{"formula": "monoclinic In3GaAl3P7", "sg": "#8", "case": "neutral P-site vacancy (site 1 of 7), 42-atom cell", "xc": "r²SCANh", "remark": "doubtful: the step to a band edge, which was taken from another method's bands, may not hold here", "calculated E_gap (HOMO-LUMO) [eV]": 0.000}
{"formula": "trigonal In2Ga5AlP8", "sg": "#156", "case": "neutral In-site vacancy (site 1 of 2), 48-atom cell", "xc": "DD-r²SCANH", "calculated E_gap (HOMO-LUMO) [eV]": 0.000, "net spin magnetic moment per cell [μB]": 1, "maximum site-projected spin moment [μB]": 0.110}
{"formula": "tetragonal MgVO2", "sg": "#141", "case": "Mo substituting for vanadium, 1 in 8", "xc": "PBEsol", "calculated E_gap (HOMO-LUMO) [eV]": 0.000}
{"formula": "monoclinic Sn7Ge6Si3", "sg": "#6", "case": "Pb substituting for Sn (site 1 of 7), 1 in 14", "xc": "r2SCAN", "calculated E_gap (HOMO-LUMO) [eV]": 0.000}
{"formula": "spinel CdIn2O4", "sg": "Fd-3m", "case": "neutral Ti interstitial, 28-atom cell", "xc": "r2SCAN", "calculated E_gap (HOMO-LUMO) [eV]": 0.000}
{"formula": "stannite Cu2CdSnSe4", "case": "W substituting for Cu, 1 in 8", "xc": "HSE06", "calculated E_gap (HOMO-LUMO) [eV]": 0.000}
{"formula": "trigonal Zr3RuZn2", "sg": "#164", "xc": "HSE06", "calculated E_gap (HOMO-LUMO) [eV]": 0.027}
{"formula": "orthorhombic GaAl3Sb4", "sg": "#25", "case": "Te substituting for Sb (next to 3 Al and 1 Ga), 1 in 16", "xc": "HSE06", "calculated E_gap (HOMO-LUMO) [eV]": 0.000}
{"formula": "triclinic Sn3Ge2Si2", "sg": "#1", "xc": "r2SCAN", "calculated E_gap (HOMO-LUMO) [eV]": 0.000}
{"formula": "In5Al3As8", "sg": "Cm", "case": "neutral In vacancy (site 2 of 5), 32-atom cell", "xc": "LDA", "calculated E_gap (HOMO-LUMO) [eV]": 0.000}
{"formula": "In4N3P", "sg": "Pm", "case": "As substituting for N (site 2 of 3), 1 in 12", "xc": "HISS", "calculated E_gap (HOMO-LUMO) [eV]": 0.053}
{"formula": "orthorhombic In4N2PAs", "sg": "#25", "xc": "HSE06", "calculated E_gap (HOMO-LUMO) [eV]": 0.000}